Relaxed structures from a DFT study of interstitial B at the coincidence interface of Si-terminated CoSi2(111) with β-Si3N4(0001)

They can include metastable forms and reference structures, such as a clean host or a free molecule. Learned potentials proposed many of the starting structures, and made any amorphous part.

A periodic cell (BCo20N32Si64), relaxed in r2SCAN with the first 26 atoms held:
117
Lattice="7.5171 0 0 -3.7586 6.51 0 3.7586 -2.17 27.2728" pbc="T T T"
Si 3.755 2.171 0.519
Si 0.167 2.176 0.615
Si -1.964 5.275 0.615
Si 1.785 5.571 0.615
Si 9.728 -1.459 23.218
Si 5.142 -1.187 23.218
Si 7.67 2.648 23.218
N -0.004 4.341 23.22
N 2.367 0.247 23.263
N 6.115 1.931 23.263
N 2.783 4.335 23.263
N 8.937 -1.884 24.659
N 5.17 -0.29 24.659
N 8.434 2.176 24.659
Si 2.268 1.125 24.775
Si 5.404 1.406 24.775
N 3.755 2.171 24.774
Si 3.593 3.982 24.775
Si 9.295 -1.256 26.278
Si 5.535 -0.913 26.278
Si 7.711 2.172 26.278
Si 3.755 2.171 26.638
Co 7.246 -2.151 27.038
Co 9.51 0.845 27.038
Co 5.784 1.308 27.038
Co -0.004 4.341 27.212
Si 3.701 0.013 2.103
Si 5.652 3.203 2.103
Si 1.914 3.296 2.105
Si 7.513 0 2.19
Co 3.757 2.171 2.845
Co 0.048 2.167 2.893
Co -1.91 5.384 2.894
Co 1.855 5.47 2.894
Si 1.902 1.067 3.662
Si 5.642 1.116 3.661
Si -0.002 4.341 3.659
Si 3.727 4.331 3.662
Si 3.76 2.172 5.081
Si 0.006 2.161 5.187
Si -1.892 5.429 5.188
Si 1.888 5.437 5.189
Co 0.001 4.342 5.948
Co 1.92 1.112 6.003
Co 5.598 1.109 6.003
Co 3.759 4.295 6.005
Si 3.752 -0.087 6.71
Si 7.518 0.003 6.729
Si 1.803 3.305 6.712
Si 5.718 3.297 6.709
Co 3.761 2.173 7.494
Si 5.711 1.022 8.291
Si 1.791 1.069 8.291
Si 0.005 4.345 8.286
Si 3.793 4.437 8.292
Co 3.711 0.068 9.044
Co 5.615 3.183 9.043
Co 1.964 3.275 9.046
Co 7.522 0.004 9.067
Si 0.057 2.158 9.81
Si -1.915 5.39 9.809
Si 1.869 5.484 9.812
Si 3.761 2.174 9.96
Si 3.641 0.007 11.31
Si 5.701 3.151 11.309
Si 1.948 3.365 11.311
Si 7.522 0.005 11.362
Co 5.527 -0.873 12.134
Co 0.241 2.171 12.133
B 3.763 2.176 12.126
Co 5.521 5.225 12.132
Si 0.004 4.344 12.564
Si 1.983 0.953 12.89
Si 5.709 1.245 12.891
Si 3.595 4.324 12.892
Si 0.13 2.531 14.405
N 0.002 4.344 14.423
Si -1.632 5.139 14.404
Si 1.508 5.361 14.404
N 2.363 0.328 14.507
N 6.057 1.887 14.508
N 2.86 4.306 14.507
N 5.167 -0.257 15.911
N 0.951 2.169 15.912
N 5.16 4.607 15.91
Si 2.365 1.203 15.965
Si 5.296 1.45 15.964
N 3.759 2.173 15.979
Si 3.617 3.865 15.965
Si 5.142 -1.16 17.385
N 2.356 0.236 17.403
N 6.137 1.927 17.403
Si 0.181 2.64 17.386
N 0 4.343 17.373
N 2.782 4.355 17.402
Si 5.952 5.037 17.386
N 5.156 -0.219 18.845
N 0.987 2.157 18.846
N 5.129 4.579 18.845
Si 2.383 1.149 18.872
Si 5.33 1.493 18.871
N 3.757 2.172 18.879
Si 3.559 3.874 18.871
Si 9.699 -1.49 20.311
Si 5.131 -1.144 20.31
N 2.359 0.222 20.331
N 6.144 1.936 20.331
Si 7.715 2.639 20.311
N -0.002 4.342 20.302
N 2.767 4.357 20.33
N 5.159 -0.227 21.773
Si 2.376 1.158 21.797
Si 5.323 1.483 21.796
N 0.977 2.155 21.774
N 3.756 2.171 21.805
Si 3.567 3.873 21.797
N 5.131 4.585 21.773

A periodic cell (Co20N32Si64), relaxed in r2SCAN with the first 26 atoms held:
116
Lattice="7.5171 0 0 -3.7586 6.51 0 3.7586 -2.17 27.2728" pbc="T T T"
Si 3.755 2.171 0.519
Si 0.167 2.176 0.615
Si -1.964 5.275 0.615
Si 1.785 5.571 0.615
Si 9.728 -1.459 23.218
Si 5.142 -1.187 23.218
Si 7.67 2.648 23.218
N -0.004 4.341 23.22
N 2.367 0.247 23.263
N 6.115 1.931 23.263
N 2.783 4.335 23.263
N 8.937 -1.884 24.659
N 5.17 -0.29 24.659
N 8.434 2.176 24.659
Si 2.268 1.125 24.775
Si 5.404 1.406 24.775
N 3.755 2.171 24.774
Si 3.593 3.982 24.775
Si 9.295 -1.256 26.278
Si 5.535 -0.913 26.278
Si 7.711 2.172 26.278
Si 3.755 2.171 26.638
Co 7.246 -2.151 27.038
Co 9.51 0.845 27.038
Co 5.784 1.308 27.038
Co -0.004 4.341 27.212
Si 3.703 0.011 2.108
Si 5.65 3.205 2.109
Si 1.91 3.294 2.111
Si 7.512 0 2.193
Co 3.755 2.171 2.846
Co 0.043 2.17 2.899
Co -1.908 5.385 2.901
Co 1.852 5.466 2.9
Si 1.898 1.066 3.668
Si 5.639 1.114 3.667
Si -0.004 4.34 3.673
Si 3.726 4.331 3.668
Si 3.758 2.171 5.085
Si 0.001 2.16 5.196
Si -1.891 5.429 5.196
Si 1.885 5.433 5.197
Co 1.919 1.116 6.012
Co 5.589 1.106 6.01
Co -0.002 4.34 5.971
Co 3.762 4.289 6.012
Si 3.747 -0.087 6.727
Si 7.515 0.001 6.737
Si 1.806 3.306 6.728
Si 5.716 3.289 6.725
Co 3.756 2.171 7.542
Si 5.703 1.008 8.3
Si 1.778 1.067 8.301
Si -0.001 4.341 8.318
Si 3.793 4.436 8.302
Co 7.516 0 9.07
Co 3.691 0.057 9.057
Co 5.621 3.167 9.057
Co 1.962 3.285 9.059
Si 0.068 2.166 9.842
Si -1.919 5.367 9.841
Si 1.846 5.487 9.843
Si 3.757 2.17 9.958
Si 7.517 0.002 11.361
Si 3.567 0.073 11.366
Si 5.677 3.057 11.365
Si 2.034 3.389 11.368
Co 5.474 -0.775 12.151
Co 0.346 2.16 12.151
Co 5.454 5.132 12.151
Si 0.001 4.342 12.528
Si 1.905 0.809 12.87
Si 5.865 1.25 12.87
Si 3.503 4.457 12.869
Si 5.239 -1.133 14.396
Si 0.153 2.543 14.396
N -0.001 4.343 14.411
Si 5.88 5.108 14.396
N 2.368 0.304 14.498
N 6.069 1.905 14.499
N 2.834 4.31 14.498
N 5.16 -0.247 15.904
Si 2.368 1.193 15.948
Si 5.299 1.459 15.948
N 0.959 2.166 15.904
Si 3.604 3.865 15.948
N 5.151 4.597 15.904
N 3.756 2.172 15.956
Si 5.139 -1.156 17.376
N 2.355 0.233 17.393
N 6.136 1.929 17.393
Si 0.183 2.639 17.376
N -0.002 4.342 17.361
N 2.777 4.355 17.393
Si 5.948 5.033 17.376
N 5.155 -0.22 18.84
N 0.985 2.155 18.84
N 5.127 4.579 18.84
Si 2.381 1.148 18.863
Si 5.33 1.493 18.862
N 3.756 2.172 18.869
Si 3.557 3.874 18.862
Si 9.698 -1.49 20.306
Si 5.131 -1.144 20.306
N 2.358 0.223 20.326
N 6.142 1.935 20.326
Si 7.714 2.638 20.306
N -0.003 4.341 20.298
N 2.767 4.356 20.325
N 5.159 -0.228 21.771
Si 2.375 1.157 21.794
Si 5.323 1.483 21.793
N 0.975 2.154 21.772
N 3.755 2.171 21.803
Si 3.567 3.873 21.793
N 5.131 4.587 21.771

A slab (BCo20N32Si64), relaxed in r2SCAN with the first 26 atoms held:
117
Lattice="7.5171 0 0 -3.7586 6.51 0 0 0 38.84" pbc="T T F"
Si 0.153 2.648 15.513
N -0.004 4.341 15.516
Si -1.548 5.051 15.513
Si 1.383 5.323 15.513
N 2.367 0.247 15.559
N 6.115 1.93 15.559
N 2.783 4.335 15.559
N 0.917 2.176 16.954
N -2.339 4.626 16.954
N 1.41 6.22 16.954
Si 2.268 1.125 17.071
Si 5.404 1.406 17.071
N 3.755 2.171 17.07
Si 3.593 3.981 17.071
Si 0.194 2.171 18.574
Si -1.982 5.254 18.574
Si 1.775 5.597 18.574
Si 3.755 2.171 18.934
Co 1.993 0.845 19.334
Co 5.784 1.308 19.334
Co 3.487 4.359 19.334
Co -0.004 4.341 19.508
Si 7.513 0.001 20.088
Si 3.926 0.006 20.184
Si 1.795 3.105 20.184
Si 5.544 3.401 20.184
N -0.728 4.158 6.302
B -0.103 5.487 6.409
Si -0.086 2.483 6.55
N 6.106 1.356 6.732
N 3.407 4.974 6.828
Si 1.987 6.079 6.765
N -1.272 6.409 6.803
Si -2.258 4.991 6.899
N 3.657 2.179 8.049
Si 2.322 1.098 8.085
N 0.912 2.163 8.066
Si 5.244 1.505 8.263
Si 3.506 3.883 8.269
N -2.378 4.313 8.446
N 1.369 6.31 8.378
N 2.297 0.217 9.632
Si 0.181 2.617 9.618
N 6.115 1.951 9.692
N -0.008 4.32 9.678
N 2.709 4.317 9.721
Si -1.569 4.996 9.747
Si 1.342 5.345 9.746
Si 2.356 1.133 11.114
N 0.963 2.138 11.107
N 3.743 2.153 11.115
Si 5.325 1.488 11.161
Si 3.543 3.855 11.171
N -2.414 4.581 11.194
N 1.384 6.288 11.187
N 2.354 0.227 12.606
N 6.133 1.938 12.622
Si 0.19 2.633 12.585
N -0.012 4.337 12.605
N 2.75 4.331 12.634
Si -1.585 5.026 12.629
Si 1.365 5.355 12.63
Si 2.371 1.157 14.08
Si 5.323 1.482 14.09
N 0.969 2.15 14.059
N 3.755 2.167 14.094
Si 3.564 3.866 14.095
N -2.395 4.589 14.082
N 1.402 6.282 14.079
Si 1.885 1.033 21.672
Si 5.675 1.132 21.671
Si 3.699 4.364 21.671
Si -0.006 4.347 21.768
Co 3.807 0.013 22.446
Co 7.51 0.004 22.446
Co 1.854 3.208 22.443
Co 5.599 3.303 22.446
Si -0.038 2.17 23.227
Si 3.754 2.174 23.22
Si 1.892 5.4 23.226
Si -1.872 5.457 23.227
Si 3.761 0.009 24.757
Si 7.51 0.008 24.757
Si 1.868 3.254 24.756
Si 5.625 3.271 24.758
Co -0.015 2.179 25.517
Co 3.751 2.179 25.517
Co -1.883 5.442 25.517
Co 1.877 5.426 25.515
Si 1.869 1.1 26.286
Si 5.63 1.091 26.285
Si -0.007 4.351 26.288
Si 3.756 4.353 26.285
Si -0.009 2.193 27.82
Si 3.75 2.193 27.823
Si -1.886 5.45 27.821
Si 1.874 5.447 27.819
Co 1.871 1.108 28.586
Co 5.628 1.104 28.586
Co -0.007 4.361 28.587
Co 3.754 4.359 28.586
Si -0.007 0.017 29.376
Si 3.749 0.016 29.374
Si -1.885 3.271 29.375
Si 1.872 3.274 29.374
Si 1.871 1.116 30.889
Si 5.631 1.116 30.889
Si -0.007 4.371 30.89
Si 3.752 4.371 30.889
Co -0.007 0.03 31.664
Co 3.751 0.03 31.661
Co -1.886 3.285 31.662
Co 1.872 3.285 31.661
Si -0.007 2.198 32.319
Si 3.752 2.198 32.316
Si -1.887 5.453 32.318
Si 1.872 5.454 32.319

A slab (Co20N32Si64), relaxed in r2SCAN with the first 26 atoms held:
116
Lattice="7.5171 0 0 -3.7586 6.51 0 0 0 38.84" pbc="T T F"
Si 0.153 2.648 15.513
N -0.004 4.341 15.516
Si -1.548 5.051 15.513
Si 1.383 5.323 15.513
N 2.367 0.247 15.559
N 6.115 1.93 15.559
N 2.783 4.335 15.559
N 0.917 2.176 16.954
N -2.339 4.626 16.954
N 1.41 6.22 16.954
Si 2.268 1.125 17.071
Si 5.404 1.406 17.071
N 3.755 2.171 17.07
Si 3.593 3.981 17.071
Si 0.194 2.171 18.574
Si -1.982 5.254 18.574
Si 1.775 5.597 18.574
Si 3.755 2.171 18.934
Co 1.993 0.845 19.334
Co 5.784 1.308 19.334
Co 3.487 4.359 19.334
Co -0.004 4.341 19.508
Si 7.513 0.001 20.088
Si 3.926 0.006 20.184
Si 1.795 3.105 20.184
Si 5.544 3.401 20.184
N -0.438 3.97 6.21
N 2.193 0.138 6.75
N 3.064 4.73 6.737
N 6.258 1.308 6.824
Si -0.104 2.543 6.88
Si -1.465 5.04 6.908
Si 2.383 6.135 7.082
Si 2.299 1.109 8.088
N 3.666 2.204 8.058
Si 3.566 3.927 8.134
N 0.952 2.241 8.182
Si 5.191 1.527 8.295
N -2.29 4.392 8.298
N 1.284 6.323 8.347
N 2.3 0.241 9.652
N 6.119 1.949 9.701
Si 0.178 2.652 9.693
N -0.012 4.346 9.713
N 2.781 4.37 9.665
Si -1.584 5.029 9.72
Si 1.365 5.338 9.732
Si 2.365 1.142 11.125
N 0.974 2.156 11.142
N 3.746 2.166 11.121
Si 3.548 3.874 11.137
Si 5.321 1.492 11.172
N -2.404 4.582 11.171
N 1.395 6.291 11.176
N 2.357 0.23 12.61
N 6.134 1.943 12.629
Si 0.19 2.642 12.609
N -0.01 4.343 12.614
N 2.757 4.339 12.618
Si -1.584 5.028 12.617
Si 1.371 5.359 12.623
Si 2.373 1.156 14.083
Si 5.321 1.483 14.093
N 0.973 2.151 14.069
N 3.754 2.169 14.095
Si 3.564 3.871 14.086
N -2.394 4.592 14.075
N 1.404 6.283 14.077
Si 1.886 1.03 21.672
Si 5.676 1.129 21.671
Si 3.7 4.361 21.671
Si -0.005 4.344 21.768
Co 3.808 0.01 22.446
Co 7.511 0.002 22.446
Co 1.855 3.205 22.444
Co 5.6 3.301 22.446
Si -0.037 2.167 23.227
Si 3.755 2.17 23.22
Si 1.893 5.397 23.227
Si -1.87 5.454 23.227
Si 3.763 0.003 24.757
Si 7.512 0.003 24.757
Si 1.87 3.248 24.756
Si 5.627 3.265 24.758
Co -0.013 2.173 25.517
Co 3.753 2.173 25.517
Co -1.88 5.436 25.517
Co 1.879 5.421 25.515
Si 1.872 1.094 26.286
Si 5.633 1.085 26.285
Si -0.005 4.345 26.288
Si 3.758 4.347 26.285
Si -0.006 2.185 27.82
Si 3.753 2.186 27.823
Si -1.883 5.442 27.821
Si 1.877 5.44 27.819
Co 1.875 1.1 28.587
Co 5.631 1.096 28.587
Co -0.004 4.353 28.587
Co 3.757 4.351 28.587
Si -0.004 0.009 29.376
Si 3.752 0.009 29.374
Si -1.882 3.263 29.375
Si 1.876 3.266 29.374
Si 1.875 1.107 30.889
Si 5.635 1.107 30.889
Si -0.003 4.362 30.89
Si 3.755 4.363 30.889
Co -0.004 0.021 31.665
Co 3.754 0.022 31.661
Co -1.882 3.276 31.662
Co 1.876 3.276 31.662
Si -0.003 2.189 32.32
Si 3.756 2.189 32.316
Si -1.883 5.444 32.318
Si 1.875 5.445 32.319

A slab (BCo20N32Si64), relaxed in r2SCAN with the first 26 atoms held:
117
Lattice="7.5171 0 0 -3.7586 6.51 0 0 0 38.84" pbc="T T F"
Si 0.153 2.648 15.513
N -0.004 4.341 15.516
Si -1.548 5.051 15.513
Si 1.383 5.323 15.513
N 2.367 0.247 15.559
N 6.115 1.93 15.559
N 2.783 4.335 15.559
N 0.917 2.176 16.954
N -2.339 4.626 16.954
N 1.41 6.22 16.954
Si 2.268 1.125 17.071
Si 5.404 1.406 17.071
N 3.755 2.171 17.07
Si 3.593 3.981 17.071
Si 0.194 2.171 18.574
Si -1.982 5.254 18.574
Si 1.775 5.597 18.574
Si 3.755 2.171 18.934
Co 1.993 0.845 19.334
Co 5.784 1.308 19.334
Co 3.487 4.359 19.334
Co -0.004 4.341 19.508
Si 7.513 0.001 20.088
Si 3.926 0.006 20.184
Si 1.795 3.105 20.184
Si 5.544 3.401 20.184
N -0.004 4.341 6.497
N 2.316 0.265 6.725
N 6.125 1.878 6.725
N 2.824 4.37 6.725
Si -0.029 2.67 6.979
Si -1.438 5.198 6.979
Si 1.456 5.154 6.979
Si 2.369 1.163 8.145
Si 5.32 1.474 8.145
Si 3.575 3.875 8.145
N 3.755 2.171 8.187
N 1.012 2.252 8.245
N -2.32 4.505 8.245
N 1.297 6.265 8.245
N 2.315 0.241 9.673
N 6.146 1.888 9.673
Si 0.178 2.627 9.724
N -0.004 4.341 9.679
N 2.804 4.383 9.673
Si -1.578 5.04 9.724
Si 1.39 5.355 9.724
Si 2.382 1.146 11.144
Si 5.329 1.494 11.144
N 3.755 2.171 11.149
Si 3.554 3.872 11.144
N 0.991 2.162 11.165
N -2.388 4.568 11.165
N 1.386 6.292 11.165
N 2.36 0.224 12.619
N 6.138 1.936 12.619
Si 0.192 2.638 12.618
N -0.004 4.341 12.609
N 2.766 4.352 12.619
Si -1.576 5.023 12.618
Si 1.374 5.361 12.618
Si 2.376 1.156 14.087
Si 5.322 1.484 14.087
N 0.976 2.151 14.075
N 3.755 2.171 14.099
Si 3.566 3.872 14.087
N -2.389 4.587 14.075
N 1.402 6.284 14.074
Si 1.893 1.032 21.675
Si 5.671 1.127 21.673
Si 3.7 4.35 21.674
Si -0.003 4.34 21.756
Co 3.755 6.508 22.41
Co 1.848 3.211 22.459
Co 5.61 3.3 22.46
Co 0.048 6.508 22.46
Si -0.035 2.159 23.225
Si 3.755 2.17 23.222
Si 1.898 5.402 23.224
Si -1.875 5.455 23.224
Si 3.755 6.505 24.645
Si 1.859 3.25 24.753
Si -1.876 3.267 24.753
Si 0.007 6.494 24.754
Co 3.755 2.167 25.509
Co -0.011 2.121 25.56
Co 1.919 5.437 25.56
Co -1.918 5.451 25.562
Si 1.951 1.131 26.278
Si 5.555 1.123 26.277
Si 3.758 4.248 26.275
Si -0.003 4.336 26.299
Co 3.756 6.506 27.047
Si 3.755 2.161 27.848
Si -0.006 2.254 27.853
Si -1.802 5.369 27.853
Si 1.798 5.365 27.852
Co 1.819 1.045 28.604
Co 5.69 1.041 28.603
Co -0.003 4.332 28.637
Co 3.758 4.397 28.601
Si 1.881 3.248 29.375
Si 5.632 3.246 29.375
Si -0.004 6.508 29.377
Si 3.755 6.503 29.501
Si 1.873 1.073 30.905
Si 5.638 1.073 30.904
Si -0.003 4.328 30.894
Si 3.756 4.331 30.902
Co 3.756 0.007 31.669
Co 1.893 3.236 31.667
Co 5.619 3.235 31.667
B 3.756 6.499 31.741
Si -0.003 2.167 32.337
Si 3.756 2.16 32.27
Si -1.878 5.412 32.337
Si 1.872 5.412 32.336

A slab (Co20N32Si64), relaxed in r2SCAN with the first 26 atoms held:
116
Lattice="7.5171 0 0 -3.7586 6.51 0 0 0 38.84" pbc="T T F"
Si 0.153 2.648 15.513
N -0.004 4.341 15.516
Si -1.548 5.051 15.513
Si 1.383 5.323 15.513
N 2.367 0.247 15.559
N 6.115 1.93 15.559
N 2.783 4.335 15.559
N 0.917 2.176 16.954
N -2.339 4.626 16.954
N 1.41 6.22 16.954
Si 2.268 1.125 17.071
Si 5.404 1.406 17.071
N 3.755 2.171 17.07
Si 3.593 3.981 17.071
Si 0.194 2.171 18.574
Si -1.982 5.254 18.574
Si 1.775 5.597 18.574
Si 3.755 2.171 18.934
Co 1.993 0.845 19.334
Co 5.784 1.308 19.334
Co 3.487 4.359 19.334
Co -0.004 4.341 19.508
Si 7.513 0.001 20.088
Si 3.926 0.006 20.184
Si 1.795 3.105 20.184
Si 5.544 3.401 20.184
N -0.003 4.341 6.495
N 2.317 0.265 6.723
N 6.125 1.879 6.723
N 2.823 4.37 6.723
Si -0.029 2.671 6.976
Si -1.438 5.198 6.976
Si 1.456 5.155 6.976
Si 2.369 1.163 8.143
Si 5.321 1.475 8.143
Si 3.575 3.875 8.143
N 3.755 2.171 8.184
N 1.012 2.251 8.243
N -2.321 4.507 8.243
N 1.299 6.265 8.242
N 2.317 0.242 9.671
N 6.145 1.891 9.671
Si 0.178 2.627 9.722
N -0.003 4.341 9.678
N 2.803 4.381 9.671
Si -1.578 5.04 9.722
Si 1.39 5.355 9.722
Si 2.383 1.146 11.142
Si 5.329 1.495 11.142
N 3.755 2.171 11.147
Si 3.553 3.872 11.142
N 0.99 2.16 11.163
N -2.39 4.571 11.163
N 1.389 6.293 11.163
N 2.362 0.224 12.618
N 6.137 1.938 12.618
Si 0.192 2.638 12.617
N -0.004 4.341 12.607
N 2.765 4.351 12.618
Si -1.577 5.023 12.617
Si 1.374 5.362 12.617
Si 2.377 1.156 14.086
Si 5.323 1.484 14.086
N 0.975 2.151 14.074
N 3.755 2.171 14.099
Si 3.565 3.872 14.086
N -2.39 4.588 14.074
N 1.404 6.284 14.074
Si 1.892 1.031 21.674
Si 5.671 1.126 21.671
Si 3.7 4.351 21.672
Si -0.004 4.339 21.757
Co 3.755 6.508 22.412
Co 1.849 3.21 22.461
Co 5.609 3.299 22.463
Co 0.047 6.507 22.462
Si -0.035 2.158 23.224
Si 3.754 2.167 23.224
Si 1.898 5.401 23.223
Si -1.876 5.454 23.224
Si 3.754 6.502 24.65
Si 1.859 3.245 24.755
Si -1.879 3.262 24.755
Si 0.004 6.491 24.755
Co 3.753 2.163 25.514
Co -0.013 2.116 25.56
Co -1.922 5.449 25.561
Co 1.919 5.436 25.559
Si 1.945 1.126 26.267
Si 5.558 1.118 26.266
Si 3.757 4.249 26.265
Si -0.005 4.334 26.294
Co 3.754 6.503 27.079
Si -0.008 2.257 27.85
Si 3.753 2.164 27.853
Si -1.803 5.376 27.852
Si 1.794 5.373 27.851
Co 1.813 1.046 28.584
Co 5.69 1.042 28.583
Co -0.006 4.332 28.614
Co 3.755 4.401 28.583
Si 3.752 0.004 29.365
Si 1.885 3.242 29.366
Si 5.622 3.24 29.366
Si 3.753 6.5 29.6
Si 1.854 1.068 30.918
Si 5.652 1.068 30.918
Si -0.005 4.332 30.882
Si 3.754 4.357 30.918
Co 3.753 0.017 31.646
Co 1.897 3.236 31.648
Co 5.611 3.235 31.648
Si 3.753 2.161 32.315
Si -0.005 2.264 32.313
Si -1.792 5.362 32.314
Si 1.782 5.363 32.313

A slab (BCo20N32Si64), relaxed in r2SCAN with the first 26 atoms held:
117
Lattice="7.5171 0 0 -3.7586 6.51 0 0 0 38.84" pbc="T T F"
Si 0.153 2.648 15.513
N -0.004 4.341 15.516
Si -1.548 5.051 15.513
Si 1.383 5.323 15.513
N 2.367 0.247 15.559
N 6.115 1.93 15.559
N 2.783 4.335 15.559
N 0.917 2.176 16.954
N -2.339 4.626 16.954
N 1.41 6.22 16.954
Si 2.268 1.125 17.071
Si 5.404 1.406 17.071
N 3.755 2.171 17.07
Si 3.593 3.981 17.071
Si 0.194 2.171 18.574
Si -1.982 5.254 18.574
Si 1.775 5.597 18.574
Si 3.755 2.171 18.934
Co 1.993 0.845 19.334
Co 5.784 1.308 19.334
Co 3.487 4.359 19.334
Co -0.004 4.341 19.508
Si 7.513 0.001 20.088
Si 3.926 0.006 20.184
Si 1.795 3.105 20.184
Si 5.544 3.401 20.184
N -0.952 4.812 5.852
B 0.28 5.172 5.92
Si 0.379 1.707 6.724
N 3.401 4.852 6.74
N 6.264 1.136 6.759
Si -2.327 5.267 6.782
Si 2.036 5.91 6.753
N 1.589 0.44 6.859
N 3.748 2.153 8.025
Si 2.309 1.213 8.236
Si 5.301 1.407 8.218
Si 3.631 3.875 8.208
N 0.997 2.351 8.252
N -2.264 4.436 8.3
N 1.278 6.214 8.297
N 2.338 0.241 9.671
N 6.127 1.915 9.659
Si 0.161 2.668 9.696
N 2.787 4.334 9.66
Si -1.55 5.027 9.717
Si 1.373 5.315 9.724
N -0.007 4.346 9.801
Si 5.333 1.48 11.149
N 0.969 2.144 11.148
N 3.756 2.162 11.117
Si 2.368 1.149 11.155
Si 3.562 3.868 11.15
N -2.401 4.593 11.162
N 1.423 6.281 11.161
N 2.368 0.225 12.619
N 6.132 1.945 12.615
Si 0.191 2.639 12.612
N -0.005 4.342 12.628
N 2.76 4.334 12.616
Si -1.578 5.023 12.619
Si 1.375 5.358 12.62
Si 2.375 1.156 14.091
Si 5.324 1.484 14.089
N 0.972 2.146 14.07
N 3.755 2.169 14.092
Si 3.565 3.87 14.09
N -2.394 4.591 14.073
N 1.412 6.284 14.072
Si 1.885 1.032 21.672
Si 5.675 1.132 21.671
Si 3.699 4.364 21.671
Si -0.006 4.347 21.767
Co 3.807 0.013 22.447
Co 7.51 0.004 22.445
Co 1.855 3.208 22.444
Co 5.599 3.303 22.446
Si -0.038 2.17 23.227
Si 3.754 2.174 23.22
Si 1.892 5.4 23.226
Si -1.871 5.457 23.227
Si 3.761 0.009 24.758
Si 7.51 0.008 24.756
Si 1.868 3.254 24.756
Si 5.625 3.271 24.758
Co -0.015 2.179 25.517
Co 3.751 2.179 25.517
Co -1.883 5.442 25.517
Co 1.877 5.426 25.515
Si 1.87 1.1 26.286
Si 5.63 1.091 26.285
Si -0.007 4.351 26.288
Si 3.756 4.353 26.285
Si -0.009 2.193 27.82
Si 3.75 2.193 27.823
Si -1.885 5.45 27.821
Si 1.874 5.447 27.819
Co 1.872 1.108 28.586
Co 5.628 1.104 28.587
Co -0.007 4.36 28.587
Co 3.754 4.359 28.587
Si -0.007 0.017 29.376
Si 3.749 0.016 29.374
Si -1.885 3.271 29.375
Si 1.873 3.274 29.374
Si 1.872 1.116 30.889
Si 5.631 1.115 30.889
Si -0.007 4.371 30.89
Si 3.752 4.371 30.889
Co -0.007 0.03 31.665
Co 3.751 0.03 31.661
Co -1.886 3.285 31.662
Co 1.873 3.285 31.662
Si -0.007 2.198 32.319
Si 3.752 2.198 32.316
Si -1.887 5.453 32.318
Si 1.872 5.454 32.319

A slab (Co20N32Si64), relaxed in r2SCAN with the first 26 atoms held:
116
Lattice="7.5171 0 0 -3.7586 6.51 0 0 0 38.84" pbc="T T F"
Si 0.153 2.648 15.513
N -0.004 4.341 15.516
Si -1.548 5.051 15.513
Si 1.383 5.323 15.513
N 2.367 0.247 15.559
N 6.115 1.93 15.559
N 2.783 4.335 15.559
N 0.917 2.176 16.954
N -2.339 4.626 16.954
N 1.41 6.22 16.954
Si 2.268 1.125 17.071
Si 5.404 1.406 17.071
N 3.755 2.171 17.07
Si 3.593 3.981 17.071
Si 0.194 2.171 18.574
Si -1.982 5.254 18.574
Si 1.775 5.597 18.574
Si 3.755 2.171 18.934
Co 1.993 0.845 19.334
Co 5.784 1.308 19.334
Co 3.487 4.359 19.334
Co -0.004 4.341 19.508
Si 7.513 0.001 20.088
Si 3.926 0.006 20.184
Si 1.795 3.105 20.184
Si 5.544 3.401 20.184
N -0.109 4.901 6.21
N 6.318 1.489 6.737
N 1.757 0.434 6.824
N 2.774 4.538 6.75
Si -1.511 5.326 6.881
Si 1.332 5.255 6.909
Si 0.358 1.377 7.081
Si 5.371 1.455 8.134
N 3.829 2.231 8.058
Si 3.563 3.961 8.088
N -2.301 4.563 8.182
Si 2.48 1.249 8.296
N 1.07 2.234 8.347
N 1.183 6.295 8.298
N 2.38 0.234 9.701
N 6.147 1.913 9.665
Si 0.175 2.657 9.732
N 0.004 4.345 9.713
N 2.811 4.395 9.652
Si -1.557 5.027 9.693
Si 1.382 5.365 9.72
Si 5.333 1.498 11.137
N 3.756 2.181 11.121
Si 3.558 3.888 11.126
N -2.385 4.586 11.142
Si 2.384 1.154 11.172
N 0.986 2.154 11.176
N 1.405 6.298 11.171
N 2.367 0.224 12.629
N 6.131 1.95 12.618
Si 0.191 2.641 12.623
N 0.001 4.344 12.614
N 2.773 4.352 12.61
Si -1.572 5.022 12.609
Si 1.381 5.365 12.617
Si 2.376 1.158 14.093
Si 5.322 1.486 14.086
N 0.974 2.15 14.077
N 3.754 2.172 14.096
Si 3.567 3.874 14.083
N -2.388 4.59 14.069
N 1.409 6.285 14.075
Si 1.885 1.033 21.672
Si 5.675 1.132 21.671
Si 3.699 4.364 21.671
Si -0.006 4.347 21.768
Co 3.807 0.013 22.446
Co 7.51 0.004 22.446
Co 1.854 3.208 22.443
Co 5.599 3.303 22.446
Si -0.038 2.17 23.227
Si 3.754 2.173 23.22
Si 1.892 5.4 23.226
Si -1.871 5.457 23.227
Si 3.761 0.009 24.757
Si 7.511 0.008 24.757
Si 1.868 3.253 24.756
Si 5.625 3.27 24.758
Co -0.015 2.178 25.517
Co 3.751 2.179 25.517
Co -1.882 5.442 25.517
Co 1.877 5.426 25.515
Si 1.87 1.1 26.286
Si 5.631 1.09 26.285
Si -0.007 4.351 26.288
Si 3.756 4.353 26.285
Si -0.009 2.192 27.82
Si 3.751 2.193 27.823
Si -1.885 5.449 27.821
Si 1.874 5.447 27.819
Co 1.872 1.107 28.586
Co 5.628 1.103 28.587
Co -0.006 4.36 28.587
Co 3.755 4.359 28.586
Si -0.007 0.017 29.376
Si 3.75 0.016 29.374
Si -1.885 3.27 29.375
Si 1.873 3.273 29.374
Si 1.872 1.115 30.889
Si 5.632 1.115 30.889
Si -0.006 4.37 30.89
Si 3.752 4.371 30.889
Co -0.007 0.03 31.665
Co 3.751 0.03 31.661
Co -1.885 3.284 31.662
Co 1.873 3.285 31.661
Si -0.006 2.197 32.319
Si 3.753 2.197 32.316
Si -1.886 5.452 32.318
Si 1.872 5.453 32.319
